{"formula": "Al3BAs4", "sg": "Amm2, no. 38", "case": "using the Al3BP4 cell parameters", "xc": "revTPSS", "calculated VBM–CBM gap [eV]": 0.54}